With r²SCAN, we obtain for Pt-site Mo (MoPt) in L10 PtNi (P4/mmm, tetragonal) (site fraction 1/16) a density of electronic states g(E) within roughly 0.4 eV on either side of the Fermi level of 1.043 states/eV per atom, a near-EF spin polarization of -48.48 % and a max. atomic spin moment ms of 0.891 μB.

With r²SCAN+SOC, we obtain for Hf5Si4 (P4_12_12, tetragonal) a density of electronic states g(E) within roughly 0.4 eV on either side of the Fermi level of 0.483 states/eV per atom.

Calculations on Pt-site Pd (PdPt) (site 1 of 3) in Al3Pt4La2Si (P-4m2, tetragonal) (site fraction 1/16) with r²SCAN yield a density of electronic states g(E) within roughly 0.4 eV on either side of the Fermi level of 0.555 states/eV per atom.

With MS-PBEl, we obtain for In-site Pb (PbIn) in In2Ag2MgBa (P-3m1, trigonal) (dopant: Pb, 25%) a density of electronic states g(E) within roughly 0.4 eV on either side of the Fermi level of 0.457 states/eV per atom.

Calculations on Cr-site Y (YCr) in GaCr2C MAX phase (site fraction 1/16) with r²SCAN+rVV10 yield a density of electronic states g(E) within roughly 0.4 eV on either side of the Fermi level of 0.627 states/eV per atom, a near-EF spin polarization of 47.76 %, a M_tot per cell of 28.16 μB and a max. atomic spin moment ms of 2.142 μB.

With r²SCAN+SOC, we obtain for fluorite-type Sn2Pt (Fm-3m, cubic) a density of electronic states g(E) within roughly 0.4 eV on either side of the Fermi level of 0.328 states/eV per atom.

With HSE, we obtain for Sr3LaPt8 (Cm) a density of electronic states g(E) within roughly 0.4 eV on either side of the Fermi level of 0.514 states/eV per atom.

With OFR2, we obtain for Ti-site Zr (ZrTi) (14-fold site) in NiMo2Ti3 (P4/mmm, tetragonal) (dopant: Zr, 8.33%) a density of electronic states g(E) within roughly 0.4 eV on either side of the Fermi level of 1.105 states/eV per atom.